First-principles data

tetragonal Hf5MoSi4 [No. 83] by r²SCAN, harmonic => r2SCAN wavenumber of the lowest Γ-point optical phonon (negative when imaginary) 97 1/cm, r2SCAN frequency of the highest-lying Γ phonon before the LO-TO correction 445 1/cm, r2SCAN minimum phonon frequency ω_min over cell-doubling modes (< 0 if imaginary) 64 1/cm, frequency of the leading phonon instability in r²SCAN (negative, 0 if no mode is unstable) 0 1/cm, upper limit of the r2SCAN phonon spectrum 445 1/cm, first moment of the normalized r2SCAN phonon density of states 221 1/cm
orthorhombic Y4O4S3 [No. 38] by r²SCAN, harmonic => r2SCAN wavenumber of the lowest Γ-point optical phonon (negative when imaginary) 92 1/cm, r2SCAN frequency of the highest-lying Γ phonon before the LO-TO correction 564 1/cm, r2SCAN minimum phonon frequency ω_min over cell-doubling modes (< 0 if imaginary) 43 1/cm, frequency of the leading phonon instability in r²SCAN (negative, 0 if no mode is unstable) 0 1/cm, upper limit of the r2SCAN phonon spectrum 613 1/cm, first moment of the normalized r2SCAN phonon density of states 284 1/cm
tetragonal CuCd2GaTe4 [No. 82] by r²SCAN, harmonic => r2SCAN wavenumber of the lowest Γ-point optical phonon (negative when imaginary) 42 1/cm, r2SCAN frequency of the highest-lying Γ phonon before the LO-TO correction 203 1/cm, r2SCAN minimum phonon frequency ω_min over cell-doubling modes (< 0 if imaginary) 34 1/cm, frequency of the leading phonon instability in r²SCAN (negative, 0 if no mode is unstable) 0 1/cm, upper limit of the r2SCAN phonon spectrum 213 1/cm, first moment of the normalized r2SCAN phonon density of states 114 1/cm
orthorhombic HfZr2N4 [No. 63] by r²SCAN, harmonic => r2SCAN wavenumber of the lowest Γ-point optical phonon (negative when imaginary) -39 1/cm, r2SCAN frequency of the highest-lying Γ phonon before the LO-TO correction 708 1/cm, r2SCAN minimum phonon frequency ω_min over cell-doubling modes (< 0 if imaginary) 32 1/cm, frequency of the leading phonon instability in r²SCAN (negative, 0 if no mode is unstable) -39 1/cm, upper limit of the r2SCAN phonon spectrum 724 1/cm
hexagonal ZrIrSn [No. 189] by r²SCAN, harmonic => r2SCAN wavenumber of the lowest Γ-point optical phonon (negative when imaginary) 69 1/cm, r2SCAN frequency of the highest-lying Γ phonon before the LO-TO correction 215 1/cm, r2SCAN minimum phonon frequency ω_min over cell-doubling modes (< 0 if imaginary) -82 1/cm, frequency of the leading phonon instability in r²SCAN (negative, 0 if no mode is unstable) -82 1/cm, upper limit of the r2SCAN phonon spectrum 240 1/cm
tetragonal BaTaO2N (BTON) [No. 123] by r²SCAN, harmonic => r2SCAN wavenumber of the lowest Γ-point optical phonon (negative when imaginary) -311 1/cm, r2SCAN frequency of the highest-lying Γ phonon before the LO-TO correction 523 1/cm, r2SCAN minimum phonon frequency ω_min over cell-doubling modes (< 0 if imaginary) -244 1/cm, frequency of the leading phonon instability in r²SCAN (negative, 0 if no mode is unstable) -311 1/cm, upper limit of the r2SCAN phonon spectrum 884 1/cm
orthorhombic ordered Na0.5Li0.5AuGe [No. 44] by r²SCAN, harmonic => r2SCAN wavenumber of the lowest Γ-point optical phonon (negative when imaginary) 51 1/cm, r2SCAN frequency of the highest-lying Γ phonon before the LO-TO correction 226 1/cm, r2SCAN minimum phonon frequency ω_min over cell-doubling modes (< 0 if imaginary) 36 1/cm, frequency of the leading phonon instability in r²SCAN (negative, 0 if no mode is unstable) 0 1/cm, upper limit of the r2SCAN phonon spectrum 234 1/cm, first moment of the normalized r2SCAN phonon density of states 138 1/cm
orthorhombic Nb7B4C4 [No. 71] by r²SCAN, harmonic => r2SCAN wavenumber of the lowest Γ-point optical phonon (negative when imaginary) 90 1/cm, r2SCAN frequency of the highest-lying Γ phonon before the LO-TO correction 737 1/cm, r2SCAN minimum phonon frequency ω_min over cell-doubling modes (< 0 if imaginary) 49 1/cm, frequency of the leading phonon instability in r²SCAN (negative, 0 if no mode is unstable) 0 1/cm, upper limit of the r2SCAN phonon spectrum 738 1/cm, first moment of the normalized r2SCAN phonon density of states 415 1/cm
trigonal SrTiTeO6 [No. 163] by r²SCAN, harmonic => r2SCAN wavenumber of the lowest Γ-point optical phonon (negative when imaginary) 69 1/cm, r2SCAN frequency of the highest-lying Γ phonon before the LO-TO correction 712 1/cm, r2SCAN minimum phonon frequency ω_min over cell-doubling modes (< 0 if imaginary) 44 1/cm, frequency of the leading phonon instability in r²SCAN (negative, 0 if no mode is unstable) 0 1/cm, upper limit of the r2SCAN phonon spectrum 736 1/cm, first moment of the normalized r2SCAN phonon density of states 380 1/cm
hexagonal Nb3AlC2 [No. 194], element: Al by r²SCAN, harmonic => r2SCAN wavenumber of the lowest Γ-point optical phonon (negative when imaginary) 65 1/cm, r2SCAN frequency of the highest-lying Γ phonon before the LO-TO correction 637 1/cm, r2SCAN minimum phonon frequency ω_min over cell-doubling modes (< 0 if imaginary) 41 1/cm, frequency of the leading phonon instability in r²SCAN (negative, 0 if no mode is unstable) 0 1/cm, upper limit of the r2SCAN phonon spectrum 658 1/cm, first moment of the normalized r2SCAN phonon density of states 348 1/cm
hexagonal ScRuP [No. 189] by r²SCAN, harmonic => r2SCAN wavenumber of the lowest Γ-point optical phonon (negative when imaginary) 124 1/cm, r2SCAN frequency of the highest-lying Γ phonon before the LO-TO correction 376 1/cm, r2SCAN minimum phonon frequency ω_min over cell-doubling modes (< 0 if imaginary) 7 1/cm, frequency of the leading phonon instability in r²SCAN (negative, 0 if no mode is unstable) 0 1/cm, upper limit of the r2SCAN phonon spectrum 416 1/cm, first moment of the normalized r2SCAN phonon density of states 237 1/cm
tetragonal Ag2InBSe4 [No. 82] by r²SCAN, harmonic => r2SCAN wavenumber of the lowest Γ-point optical phonon (negative when imaginary) 19 1/cm, r2SCAN frequency of the highest-lying Γ phonon before the LO-TO correction 530 1/cm, r2SCAN minimum phonon frequency ω_min over cell-doubling modes (< 0 if imaginary) 24 1/cm, frequency of the leading phonon instability in r²SCAN (negative, 0 if no mode is unstable) 0 1/cm, upper limit of the r2SCAN phonon spectrum 559 1/cm, first moment of the normalized r2SCAN phonon density of states 176 1/cm
Li2GeN2 [P21/c] by r²SCAN, harmonic => r2SCAN wavenumber of the lowest Γ-point optical phonon (negative when imaginary) 84 1/cm, r2SCAN frequency of the highest-lying Γ phonon before the LO-TO correction 779 1/cm, r2SCAN minimum phonon frequency ω_min over cell-doubling modes (< 0 if imaginary) -84 1/cm, frequency of the leading phonon instability in r²SCAN (negative, 0 if no mode is unstable) -84 1/cm, upper limit of the r2SCAN phonon spectrum 835 1/cm
monoclinic SrGa2As2 [No. 10] by r²SCAN, harmonic => r2SCAN wavenumber of the lowest Γ-point optical phonon (negative when imaginary) 47 1/cm, r2SCAN frequency of the highest-lying Γ phonon before the LO-TO correction 283 1/cm, r2SCAN minimum phonon frequency ω_min over cell-doubling modes (< 0 if imaginary) 28 1/cm, frequency of the leading phonon instability in r²SCAN (negative, 0 if no mode is unstable) 0 1/cm, upper limit of the r2SCAN phonon spectrum 284 1/cm, first moment of the normalized r2SCAN phonon density of states 149 1/cm
monoclinic ordered Sr0.5Ca0.5N [No. 12] by r²SCAN, harmonic => r2SCAN wavenumber of the lowest Γ-point optical phonon (negative when imaginary) 115 1/cm, r2SCAN frequency of the highest-lying Γ phonon before the LO-TO correction 1498 1/cm, r2SCAN minimum phonon frequency ω_min over cell-doubling modes (< 0 if imaginary) 51 1/cm, frequency of the leading phonon instability in r²SCAN (negative, 0 if no mode is unstable) 0 1/cm, upper limit of the r2SCAN phonon spectrum 1498 1/cm, first moment of the normalized r2SCAN phonon density of states 289 1/cm
hexagonal Hf5Al3N [No. 193] by r²SCAN, harmonic => r2SCAN wavenumber of the lowest Γ-point optical phonon (negative when imaginary) -26 1/cm, r2SCAN frequency of the highest-lying Γ phonon before the LO-TO correction 579 1/cm, r2SCAN minimum phonon frequency ω_min over cell-doubling modes (< 0 if imaginary) 14 1/cm, frequency of the leading phonon instability in r²SCAN (negative, 0 if no mode is unstable) -26 1/cm, upper limit of the r2SCAN phonon spectrum 579 1/cm